r²SCAN+U and HSE06 predicts that Ga2Mn3O8 (space group C2/m) has a position of the strongest infrared absorption band of 511 cm⁻¹, an absolute infrared intensity of the most intense band of 2580 km/mol, a total IR intensity of 10136 km/mol and a maximum polar LO phonon wavenumber of 819 cm⁻¹.
r2SCAN predicts that AgNb3O8 (space group Ibam) has a position of the strongest infrared absorption band of 514 cm⁻¹, an absolute infrared intensity of the most intense band of 3914 km/mol, a total IR intensity of 19591 km/mol and a maximum polar LO phonon wavenumber of 832 cm⁻¹.
r2SCAN predicts that orthorhombic Mo3O12Sc2 has a position of the strongest infrared absorption band of 825 cm⁻¹, an absolute infrared intensity of the most intense band of 3159 km/mol, a total IR intensity of 20371 km/mol and a maximum polar LO phonon wavenumber of 1008 cm⁻¹.
r2SCAN gives AgBa2O6Sb (space group I4/m) a position of the strongest infrared absorption band of 595 cm⁻¹, an absolute infrared intensity of the most intense band of 3220 km/mol, a total IR intensity of 8909 km/mol and a maximum polar LO phonon wavenumber of 664 cm⁻¹.
r2SCAN predicts that La5O2NS4 (space group C2/m) has a position of the strongest infrared absorption band of 402 cm⁻¹, an absolute infrared intensity of the most intense band of 1369 km/mol, a total IR intensity of 10563 km/mol and a maximum polar LO phonon wavenumber of 532 cm⁻¹.
r2SCAN predicts that Ag2S (space group Cmcm) has a position of the strongest infrared absorption band of 250 cm⁻¹, an absolute infrared intensity of the most intense band of 128 km/mol, a total IR intensity of 350 km/mol and a maximum polar LO phonon wavenumber of 302 cm⁻¹.
r²SCAN+rVV10 and r²SCAN gives In2HfF6 (space group P-3m1) a position of the strongest infrared absorption band of 435 cm⁻¹, an absolute infrared intensity of the most intense band of 1647 km/mol, a total IR intensity of 3664 km/mol and a maximum polar LO phonon wavenumber of 546 cm⁻¹.
r2SCAN gives MgGe(BO3)2 (space group R-3) a position of the strongest infrared absorption band of 1251 cm⁻¹, an absolute infrared intensity of the most intense band of 4933 km/mol, a total IR intensity of 8407 km/mol and a maximum polar LO phonon wavenumber of 1431 cm⁻¹.
r2SCAN predicts that Be2TeSe (space group I-42d) has a position of the strongest infrared absorption band of 472 cm⁻¹, an absolute infrared intensity of the most intense band of 1163 km/mol, a total IR intensity of 1732 km/mol and a maximum polar LO phonon wavenumber of 531 cm⁻¹.
r2SCAN gives Ca3Ga2N4 (space group C2/m) a position of the strongest infrared absorption band of 300 cm⁻¹, an absolute infrared intensity of the most intense band of 2524 km/mol, a total IR intensity of 9027 km/mol and a maximum polar LO phonon wavenumber of 706 cm⁻¹.
r2SCAN predicts that defect chalcopyrite CdAl2S4 (space group I-4) has a position of the strongest infrared absorption band of 423 cm⁻¹, an absolute infrared intensity of the most intense band of 892 km/mol, a total IR intensity of 2922 km/mol and a maximum polar LO phonon wavenumber of 501 cm⁻¹.
r2SCAN predicts that Cr3O12Y2 (space group Fddd) has a position of the strongest infrared absorption band of 870 cm⁻¹, an absolute infrared intensity of the most intense band of 2599 km/mol, a total IR intensity of 13450 km/mol and a maximum polar LO phonon wavenumber of 1041 cm⁻¹.
r2SCAN gives LuYO3 (space group C2) a position of the strongest infrared absorption band of 282 cm⁻¹, an absolute infrared intensity of the most intense band of 520 km/mol, a total IR intensity of 3941 km/mol and a maximum polar LO phonon wavenumber of 623 cm⁻¹.
r²SCAN+U and HSE06 predicts that IrNiO6Sb (space group P4_2nm) has a position of the strongest infrared absorption band of 508 cm⁻¹, an absolute infrared intensity of the most intense band of 2537 km/mol, a total IR intensity of 9113 km/mol and a maximum polar LO phonon wavenumber of 782 cm⁻¹.
r²SCAN+U and HSE06 gives MnHfSnO6 (space group P42nm) a position of the strongest infrared absorption band of 443 cm⁻¹, an absolute infrared intensity of the most intense band of 2800 km/mol, a total IR intensity of 10480 km/mol and a maximum polar LO phonon wavenumber of 762 cm⁻¹.
r2SCAN gives NaZn4As3 (space group R-3m) a position of the strongest infrared absorption band of 112 cm⁻¹, an absolute infrared intensity of the most intense band of 1232 km/mol, a total IR intensity of 2451 km/mol and a maximum polar LO phonon wavenumber of 255 cm⁻¹.